With DFT-HSE06, we obtain for InAg2TlO4 [#164] an average volume per atom of 15.5 A^3/atom. With DFT (LDA), we obtain for Ti2Nb2W2Zn [I4mm] an average volume per atom of 15.6 A^3/atom. With rVV10, we obtain for In2SbTe4 [R-3m] an average volume per atom of 33.3 A^3/atom. Calculations on Ti2Sb2O7 [#4] with r²SCAN+U yield an average volume per atom of 13.1 A^3/atom. With DFT-r2SCAN, we obtain for Sr2Hf7O16 [R-3] an average volume per atom of 12.5 A^3/atom. Calculations on Pb2BaSi3O9 [#15] with DFT-r2SCAN yield an average volume per atom of 15.9 A^3/atom. Calculations on AlZn2Ta [#123] with DFT-r2SCAN yield an average volume per atom of 14.9 A^3/atom. With DFT-r2SCAN, we obtain for YTe2 [#12] an average volume per atom of 35.4 A^3/atom. Calculations on SnYLaTe7 [#38] with optB86b-vdW yield an average volume per atom of 31.6 A^3/atom. Calculations on Al3CuTb12 [#229] with DFT-r2SCAN yield an average volume per atom of 26.6 A^3/atom. Calculations on Hf3ScNi3TlTe8 [#156] with DFT-r2SCAN yield an average volume per atom of 31.4 A^3/atom. Calculations on Re6CN [#187] with DFT-r2SCAN yield an average volume per atom of 12.3 A^3/atom. With HSE06+D3, we obtain for ZrF2 [#194] an average volume per atom of 13.3 A^3/atom. Calculations on SrPb3Dy2Ta2O12 [P21] with DFT-r2SCAN yield an average volume per atom of 14.5 A^3/atom. Calculations on BaAu2SiTe4 [I222] with r²SCAN+rVV10 yield an average volume per atom of 32.4 A^3/atom. Calculations on SnInSiAs [#160] with r²SCAN+rVV10 yield an average volume per atom of 27.6 A^3/atom.